At the r2SCAN+rVV10 level, TlYSnBr6 [P-31c] shows an electrons per atom (filled shells, Tl 6s) of 2.0, a band centre from the valence band top (filled shells, Tl 6s) of -3.88 eV, an electrons per atom (filled shells, Tl 6p) of 0.8, an electrons per atom (filled shells, Y 4d) of 1.7, an electrons per atom (filled shells, Sn 5s) of 2.0 and a band centre from the valence band top (filled shells, Sn 5s) of -4.90 eV.

According to DFT (r2SCAN), PdBe5 [F-43m, No. 216] has a states at the Fermi level per eV per atom of its element (Pd 4d) of 0.23.

At the DFT (r2SCAN) level, MgNi6Al3 [P21/m] shows an electrons per atom (filled shells, Ni 3d) of 9.0, a band centre from the Fermi level (filled shells, Ni 3d) of -2.09 eV, an electrons per atom (filled shells, Al 3p) of 2.5 and a band centre from the Fermi level (filled shells, Al 3p) of -4.42 eV.

According to DFT (r2SCAN), SrAu2Ga3 [C2/m, No. 12] has a mean Bader basin volume (Sr) of 19.4 Å³, a mean Bader basin volume (Au) of 27.1 Å³ and a mean Bader basin volume (Ga) of 18.3 Å³.

According to DFT (r2SCAN), La3NiPt2Zn3 [P-62m, No. 189] (remark: metallic, and in good metals electrons carry most of the heat) has a bulk over shear modulus of 3.29, a longitudinal sound speed of 3.57 km/s, a transverse sound speed of 1.66 km/s, a mean sound speed of 1.87 km/s, a Debye temperature of 201 K and a minimum lattice thermal conductivity of 0.50 W/(m K).

According to DFT (r2SCAN), Mg2Pd8As [P4/mmm] has a field gradient Vzz (Mg) of -0.02 ×10²¹ V/m², a field gradient Vzz (As) of 1.54 ×10²¹ V/m², a field gradient's asymmetry (As) of 0.00, a quadrupole coupling size (As) of 11.6 MHz and a highest NQR line (As) of 5.78 MHz.

At the r2SCAN+rVV10 level, Ag2Pd3Te8 [C2/m, No. 12] shows a states at the Fermi level of 0.43 per eV per atom.

According to DFT (r2SCAN), ScHf2Al2 [P4/mbm] has a unscreened plasma energy of free electrons of 3.89 eV, a least unscreened plasma energy over polarisations of 2.57 eV, a lowest plasmon of 15.96 eV, a plasmonic quality −ε1/ε2 at 633 nm of 0.01, a sunlight absorbed by an opaque piece of 46 % and a daylight through a 10 nm film of 37 %.

At the DFT (r2SCAN) level, BeGeN2 [Pna21, No. 33] shows a quadrupole coupling size (Ge) of 7.81 MHz and a highest NQR line (Ge) of 1.28 MHz.

At the DFT (r2SCAN) level, Ta4C3N [Pm-3m, No. 221] shows a bulk modulus of 344 GPa.

According to r2SCAN+rVV10, BaB2H6 [R3m, No. 160] has a mean Bader basin volume (Ba) of 26.8 Å³, a mean Bader basin volume (B) of 5.2 Å³ and a mean Bader basin volume (H) of 10.4 Å³.

According to DFT (r2SCAN), Ba3AlSb2O9 [P-3m1, No. 164] has a plasma frequency of 2.58 eV, a rms Fermi velocity of 7.61 ×10⁵ m/s, a resistivity times mean free path of 56.3 ×10⁻¹⁶ Ω m², a lowest plasma frequency of 1.19 eV, a highest plasma frequency of 3.04 eV and a resistivity times mean free path along best axis of 40.5 ×10⁻¹⁶ Ω m².

According to DFT (r2SCAN), CoNi2Pt9 [P4/mmm, No. 123] has an electrons per atom (filled shells, Co 3d) of 7.5, a band centre from the Fermi level (filled shells, Co 3d) of -2.81 eV, an electrons per atom (filled shells, Ni 3d) of 8.7, a band centre from the Fermi level (filled shells, Ni 3d) of -2.04 eV, an electrons per atom (filled shells, Pt 5d) of 9.0 and a band centre from the Fermi level (filled shells, Pt 5d) of -3.65 eV.

At the DFT (r2SCAN) level, Eu2(CN2)Cl2 [C2/m, No. 12] shows a field gradient Vzz (N) of 1.34 ×10²¹ V/m², a field gradient's asymmetry (N) of 0.02, a quadrupole coupling size (N) of 0.664 MHz, a highest NQR line (N) of 0.502 MHz, a field gradient Vzz (Cl) of 1.02 ×10²¹ V/m² and a field gradient's asymmetry (Cl) of 0.16.

According to r2SCAN+rVV10, Na2SiO2(OH)2·5H2O [P21, No. 4] has a hole density of states mass of 10 m_e, an effective density of valence states at 300 K of 7.9e+20 per cm³ and a distance to the next valence band of 0.00 eV.

According to DFT (r2SCAN), CuGa6 [Cmcm] (remark: elastically unstable) has an elastic constant (C11) of 101 GPa, an elastic constant (C12) of 53.7 GPa, an elastic constant (C13) of 57.7 GPa, an elastic constant (C22) of 88.5 GPa, an elastic constant (C23) of 52.2 GPa and an elastic constant (C33) of 116 GPa.